{"formula": "TiRu2", "sg": "No. 227", "xc": "SevenNet-0 (machine-learned potential)", "longitudinal acoustic velocity (polycrystalline average) [km s⁻¹]": 4.882, "polycrystalline transverse sound velocity [km s⁻¹]": 1.475, "Debye temperature from elastic constants [K]": 201.6}
{"formula": "YAuOS", "sg": "No. 166", "xc": "DFT-HSE06", "remark": "doubtful", "computed minimum direct band gap [eV]": 0.607}